DFT results

NiH(tmeda)Cl adsorbed on Al/Ni-terminated NiAl(110), tmeda: tetramethylethylenediamine by rev-vdW-DF2 → nearest-neighbour Ni_ads–Al_surf distance 2.43 angstrom, shortest adsorbate-surface Ni-Ni bond length 2.51 angstrom, nearest-neighbour Cl_ads–Al_surf distance 2.35 angstrom, nearest-neighbour H_ads–Ni_surf distance 1.62 angstrom, maximum Ni–N bond distance in the adsorbate 2.26 angstrom, maximum C–N bond distance in the adsorbate 1.48 angstrom